Calculated properties

Q: What does ωB97M-V without VV10//ωB97X-D3(BJ) give for gaseous ZnEt2(thf) (name: diethyl(tetrahydrofuran)zinc)?
A: The net dipole moment is 3.37 D.

Task: estimate the ωB97X-D3(BJ) result for gaseous Ru(CH2CHCH2)2.
Answer: net dipole moment 0.32 D